DFT results

[harmonic transition-state theory on rev-vdW-DF2] MoO₂(C₂H₅)Br* + H* -> MoO₂Br* + C₂H₆* on Mo (110) (remark: this method missed its lab check on barriers; the saddle is only one stage's, and another may be higher; DFT didn't follow the whole path): log10(kf/s⁻¹) at 200 °C, per site at unit coverages = -1.6, log10(kf/s⁻¹) at 300 °C, per site at unit coverages = 1.0, log10(kf/s⁻¹) at 400 °C, per site at unit coverages = 2.9, log10 of the reverse rate constant in s⁻¹ at 300 °C, per site at unit coverages = 4.3
[harmonic transition-state theory on r²SCAN+rVV10//rev-vdW-DF2] cyclo[CH₂CH₂CH₂CH₂CH₂CH]* → cyclo[CH₂CH₂CH₂CH₂CHCH]* + H* on Ru(10-11) (remark: the same calculation in rev-vdW-DF2 missed its lab check on barriers): log10 of the forward rate constant in s⁻¹ at 200 °C = 11.1, log10 of the forward rate constant in s⁻¹ at 300 °C = 11.5, log10 of the forward rate constant in s⁻¹ at 400 °C = 11.8, log10 of the reverse rate constant in s⁻¹ at 300 °C, per site at unit coverages = 4.9
[harmonic transition-state theory on rev-vdW-DF2] CCHCHCCHCHCH₂CO* + O* -> CCHCHCCHCHCHCO* + OH* on Rh (211) (remark: this method missed its lab check on barriers): log10(kf/s⁻¹) at 200 °C, per site at unit coverages = -0.5, log10(kf/s⁻¹) at 300 °C, per site at unit coverages = 1.9, log10(kf/s⁻¹) at 400 °C, per site at unit coverages = 3.6, log10 of the reverse rate constant in s⁻¹ at 300 °C, per site at unit coverages = -0.2